{"compound": "barium niobium oxide (BaNb7O9)", "space_group": "P4/mmm", "method": "isotropic Eliashberg theory in r2SCAN", "isotropic Eliashberg Tc (r2SCAN) [K]": 0.0}
{"compound": "thallium magnesium tin telluride (Tl2MgSnTe4)", "space_group": "I-42m", "method": "hybrid DFT (HSE06)", "calculated minimum vertical gap between the valence and conduction bands [eV]": 0.98}
{"compound": "Ga2Si2O7", "space_group": "C2/c", "method": "hybrid DFT (HSE06)", "calculated minimum vertical gap between the valence and conduction bands [eV]": 5.94, "calculated Eg^SOC [eV]": 5.94, "theoretical density [g cm⁻³]": 4.18, "energy above the lowest-energy combination of other phases [meV atom⁻¹]": 36}
{"compound": "AlHf4N3", "space_group": "P63/mmc", "method": "DFT (r2SCAN)", "modulus of rigidity (G) [GPa]": 135, "Young's modulus of elasticity [GPa]": 333}
{"compound": "Ag7Al3", "space_group": "C2/m", "system": "(11-1) surface", "method": "DFT (r2SCAN)", "surface formation energy [J/m^2]": 1.06}
{"compound": "Rb3SbSe4", "space_group": "Pnma", "system": "(0 1 0) surface", "method": "r2SCAN+rVV10", "surface formation energy [J/m^2]": 0.26}
{"compound": "Pt2In3", "space_group": "P-3m1", "system": "(11-20) surface", "method": "r2SCAN+rVV10", "surface formation energy [J/m^2]": 1.20}
{"compound": "intermetallic CaCu5", "space_group": "P6/mmm", "system": "(11-20) surface", "method": "DFT (r2SCAN)", "surface formation energy [J/m^2]": 1.36}